DFT results

According to r2SCAN with HSE06 band edges, Ta<sub>Ti</sub> in LiTiF<sub>5</sub> (space group C2/c, #15) (remark: further charges may be stable) has a no. of unpaired e⁻ (charge +1) of 0.00 and a no. of unpaired e⁻ (charge 0) of 1.

At the r2SCAN with HSE06 band edges level, As<sub>Al</sub> in AlAs shows a no. of unpaired e⁻ (charge +2) of 0.00, a no. of unpaired e⁻ (charge +1) of 1 and a no. of unpaired e⁻ (charge 0) of 0.00.

At the r2SCAN+rVV10 with HSE06 band edges level, vanadium substituting for zinc in HgZn<sub>2</sub>Se<sub>3</sub> (space group Cc, #9) (Wyck. 4a, frac. coords. 0.0 0.42 0.0) (remark: further charges may be stable) shows a no. of unpaired e⁻ (charge +1) of 2 and a no. of unpaired e⁻ (charge 0) of 3.

At the r2SCAN with HSE06 band edges level, Al on Zr's site in ZrO2 (space group P42/nmc) shows a no. of unpaired e⁻ (charge +3) of 0.00, a no. of unpaired e⁻ (charge +2) of 1, a no. of unpaired e⁻ (charge +1) of 0.00 and a no. of unpaired e⁻ (charge -1) of 0.00.

According to r2SCAN with HSE06 band edges, v<sub>Ti</sub> in K2NiF4-type Sr<sub>2</sub>TiO<sub>4</sub> has a no. of unpaired e⁻ (charge +3) of 1, a no. of unpaired e⁻ (charge +2) of 0.00, a no. of unpaired e⁻ (charge +1) of 1, a no. of unpaired e⁻ (charge 0) of 0.00, a no. of unpaired e⁻ (charge -3) of 1 and a no. of unpaired e⁻ (charge -4) of 0.00.

At the r2SCAN with HSE06 band edges level, Sr<sub>Cu</sub> in Sr<sub>2</sub>CuO<sub>2</sub>Br (space group R-3m, #166) shows a no. of unpaired e⁻ (charge +1) of 0.00, a no. of unpaired e⁻ (charge 0) of 1 and a no. of unpaired e⁻ (charge -1) of 0.00.

At the r2SCAN with HSE06 band edges level, interstitial H in SrNb2O6 (space group P21/c) (remark: further charges may be stable) shows a no. of unpaired e⁻ (charge +1) of 0.00 and a no. of unpaired e⁻ (charge 0) of 1.

At the r2SCAN+rVV10 with HSE06 band edges level, Li on Mg's site in Mg3ZnSe4 (space group P-43m) (remark: further charges may be stable) shows a no. of unpaired e⁻ (charge 0) of 1 and a no. of unpaired e⁻ (charge -1) of 0.00.

According to r2SCAN with HSE06 band edges, W on Ta's site in M'-YTaO4 (space group P2/c) has a no. of unpaired e⁻ (charge +1) of 0.00, a no. of unpaired e⁻ (charge 0) of 1, a no. of unpaired e⁻ (charge -1) of 2 and a no. of unpaired e⁻ (charge -3) of 0.00.

According to r2SCAN with HSE06 band edges, v<sub>La</sub> in orthorhombic LaScO<sub>3</sub> has a no. of unpaired e⁻ (charge +3) of 0.00, a no. of unpaired e⁻ (charge +2) of 1, a no. of unpaired e⁻ (charge +1) of 0.00, a no. of unpaired e⁻ (charge -2) of 1 and a no. of unpaired e⁻ (charge -3) of 0.00.

According to r2SCAN with HSE06 band edges, N<sub>Ge</sub> in Ca<sub>2</sub>Mg<sub>2</sub>GeSi (space group P4mm, #99) has a no. of unpaired e⁻ (charge +1) of 0.00 and a no. of unpaired e⁻ (charge 0) of 1.

At the r2SCAN+rVV10 with HSE06 band edges level, S on Cd's site in MgCd4S5 (space group R3m) (site 3a at 0 0 0.4) shows a no. of unpaired e⁻ (charge +2) of 0.00, a no. of unpaired e⁻ (charge +1) of 1, a no. of unpaired e⁻ (charge 0) of 0.00 and a no. of unpaired e⁻ (charge -2) of 0.00.

According to r2SCAN with HSE06 band edges, N vacancy in SrSi7N10 (space group Pc) (site 2a at 0.63 0.13 0.3) (remark: further charges may be stable) has a no. of unpaired e⁻ (charge +3) of 0.00, a no. of unpaired e⁻ (charge +1) of 0.00, a no. of unpaired e⁻ (charge 0) of 1, a no. of unpaired e⁻ (charge -1) of 0.00, a no. of unpaired e⁻ (charge -2) of 1 and a no. of unpaired e⁻ (charge -3) of 0.00.

According to r2SCAN with HSE06 band edges, S vacancy in CuMg2GaS4 (space group I-42m) has a no. of unpaired e⁻ (charge +2) of 0.00, a no. of unpaired e⁻ (charge 0) of 0.00 and a no. of unpaired e⁻ (charge -1) of 1.

At the r2SCAN+rVV10 with HSE06 band edges level, Se on Ge's site in Tl2GeSe3 (space group P-1) shows a no. of unpaired e⁻ (charge +2) of 0.00, a no. of unpaired e⁻ (charge 0) of 0.00, a no. of unpaired e⁻ (charge -1) of 1 and a no. of unpaired e⁻ (charge -2) of 0.00.

At the r2SCAN with HSE06 band edges level, Al<sub>Si</sub> in La<sub>2</sub>Si<sub>2</sub>O<sub>7</sub> (space group P1, #1) (Wyck. 1a, frac. coords. 0.58 0.44 0.36) shows a no. of unpaired e⁻ (charge +2) of 1, a no. of unpaired e⁻ (charge +1) of 0.00, a no. of unpaired e⁻ (charge 0) of 1 and a no. of unpaired e⁻ (charge -1) of 0.00.